{"formula": "SrHSBr", "sg": "P63mc", "xc": "HSE06", "remark": "doubtful: it includes the strain energy of another functional's geometry", "E_form [eV per atom]": -1.53}
{"formula": "Al3PAs2", "sg": "#186", "xc": "r²SCAN", "E_form [eV per atom]": -0.66}
{"formula": "Sr4NaB3N6", "sg": "#229", "xc": "r²SCAN", "E_form [eV per atom]": -1.26}
{"formula": "Cr4LuLa3C2Si4", "sg": "#38", "xc": "PET-OMat-S (machine-learned potential)", "E_form [eV per atom]": -0.48}